At the PBEsol ΔSCF on r2SCAN+rVV10 geometries level, a C atom (bonded to H and 2 C; one of 5 alike) of intact adsorbed aniline on Ru(0001) slab with an ordered (2×2) overlayer of O adatoms in threefold hcp positions (¼ monolayer) (adsorption density 0.99 nm⁻²) (remark: not checked against measurements) shows a ΔEB(C 1s) with Φ of the adsorbate-free surface added, referenced to the C site in gaseous PhNH2 bonded to H and 2 C at heavy-atom distances of 1.39 and 1.39 Å of -0.52 eV.